r²SCAN+rVV10//rev-vdW-DF2 run on the reaction CHC* → CH* + C* on Si-terminated Mo5Si3(110) (remark: not checked against measurements) finished: reaction energy at infinite separation of the adsorbed species = 0.24 eV
r²SCAN+rVV10//rev-vdW-DF2 run on surface reaction TiH(CH3)Cl2* → Ti(CH3)Cl2* + H* on the Al-terminated γ-TiAl(110) surface (remark: this method puts whole depositions too far uphill; the energy of spin polarization is rev-vdW-DF2's; the slab's lower magnetic state isn't used) finished: reaction energy at infinite separation of the adsorbed species = 0.02 eV
rev-vdW-DF2 run on the reaction SiHCl3* → SiCl3* + H* on Si-terminated C49-TiSi2(021) (axes a < c < b) (remark: not checked against measurements) finished: reaction energy at infinite separation of the adsorbed species = -0.87 eV
r²SCAN+rVV10 run on 4H-SiC(0001) with all other sites capped by H, reaction GeH4(g) → GeH3* + H* (dissociative adsorption) at two neighbouring top atoms (bare Si and bare Si), slab model with a 0.98 nm² lateral cell (remark: not checked against measurements; its electronic state is in doubt; other bonds change too) finished: E_rxn (product vs. separated reactants) = -1.80 eV
optB88-vdW//r²SCAN+rVV10 run on native copper oxide modeled as Cu2O(100) with 5.6 bridging OH nm⁻², reaction [C6H6N]* + MoCl5 → Cl* + [C6H6N]MoCl4 at a full inhibitor layer of aniline (bound by aniline + OH* → C6H6N* + H2O; 4.2 per nm²), 1.43 nm² of surface per supercell (remark: not checked against measurements; a surface atom is drawn up, over an unknown barrier; in the adsorbed product the ligand only bridges to the surface; other bonds change too) finished: energy of the adsorbed products relative to the separated reactants = 0.54 eV
rev-vdW-DF2 run on elementary step H2O(ads) + Br(ads) → HBr(ads) + OH(ads) on the Si-terminated (110) surface of Mo3Si (remark: not checked against measurements) finished: reaction energy at infinite separation of the adsorbed species = 0.70 eV
r²SCAN+rVV10//rev-vdW-DF2 run on SiC* → C* + Si* on Rh(211) (remark: not checked against measurements; the slab's lower magnetic state isn't used) finished: reaction energy at infinite separation of the adsorbed species = -1.10 eV
rev-vdW-DF2 run on the reaction Ni(CH3N(CH2)CH2CH(CH3)O)(dmap)* → Ni(dmap)* + CH3N(CH2)CH2CH(CH3)O* on Ni-terminated δ-Ni2Si(100) (axes b < a < c), dmap: 1-dimethylamino-2-propoxide (remark: this method puts whole depositions too far uphill) finished: reaction energy at infinite separation of the adsorbed species = -0.85 eV
optB88-vdW//rev-vdW-DF2 run on the reaction CH2C* → CH2* + C* on N-terminated ε-TaN(10-11) (remark: not checked against measurements) finished: reaction energy at infinite separation of the adsorbed species = 0.37 eV
r²SCAN+rVV10 run on OH-terminated α-cristobalite SiO2(101), 4.9 single SiOH/nm², reaction O-GaEt2* → O-GaHEt* + CH2=CH2 (β-hydride elimination; following O-H* + GaEt3 → O-GaEt2* + C2H6; the grafted Ga is bonded to one O and one OH of the surface), slab model with a 1.63 nm² lateral cell (remark: not checked against measurements) finished: reaction energy to the separated products = 1.88 eV, reaction energy including product desorption, at the best site found = 1.43 eV, ΔEr to the adsorbed product state, prior to desorption = 1.34 eV, energy of desorption of the gaseous product = 0.54 eV
HSE06-D3(BJ)//r²SCAN+rVV10 run on a-TiO2 with a surface OH coverage of 4.1 per nm², reaction [C4H10O3P]H* + HfCl4 → [C4H10O3P]HfCl3* + HCl at a full inhibitor layer of butylphosphonic acid (bound by BuPO3H2 + OH* → PC4H10O3* + H2O; 3.4 per nm²), less one molecule per cell,, 1.46 nm² of surface per supercell (remark: not checked against measurements; one patch of a glass that a learned potential made; the reference layer relaxed to a lower form; the separated products may be too high) finished: overall energy change of reaction from isolated reactants to isolated products = -0.98 eV
RPBE//rev-vdW-DF2 run on cleavage of fluorine from surface-bound SiCl2F, with SiCl2 and F both staying adsorbed, on tetragonal MoSi2(112) terminated by silicon (remark: not checked against measurements) finished: reaction energy at infinite separation of the adsorbed species = 0.00 eV
r²SCAN+rVV10//rev-vdW-DF2 run on Si–O bond scission in adsorbed SiO on Mo(110) with a Si precoverage of 16.9 × 10^14 cm⁻², slab area 1.12 × 10⁻¹⁴ cm² per cell (remark: not checked against measurements; the surface itself rearranges; the layer rearranges into a higher form than its reference, and a lower one may exist) finished: reaction energy at infinite separation of the adsorbed species = -0.13 eV
RPBE//rev-vdW-DF2 run on the reaction CCHC(C)O* → CCHCC* + O* on Ru(10-11) (remark: not checked against measurements) finished: reaction energy at infinite separation of the adsorbed species = -0.21 eV
rev-vdW-DF2//r²SCAN+rVV10 run on a-HfO2 with a surface OH coverage of 6.7 per nm², reaction [CH3O3S]* + HfCp(NMe2)3 → NMe2* + [CH3O3S]Hf(C5H5)(NMe2)2* (HfCp(NMe2)3 = (cyclopentadienyl)tris(dimethylamido)hafnium) at a full inhibitor layer of methanesulfonic acid (bound by MeSO3H + OH* → CH3SO3* + H2O; 4.2 per nm²), 1.19 nm² of surface per supercell (remark: not checked against measurements; in the adsorbed product the ligand only bridges to the surface; one patch of a glass that a learned potential made; other bonds change too) finished: energy of the adsorbed products relative to the separated reactants = -0.03 eV
optB88-vdW//rev-vdW-DF2 run on ligand-to-surface H transfer converting Ti(CH3CH(CH2)CH3)(CH3)Cl2* to Ti(CH3C(CH2)CH3)(CH3)Cl2* + H* on Al3Ti(110) (Al-terminated) (remark: this method puts whole depositions too far uphill) finished: reaction energy at infinite separation of the adsorbed species = 0.43 eV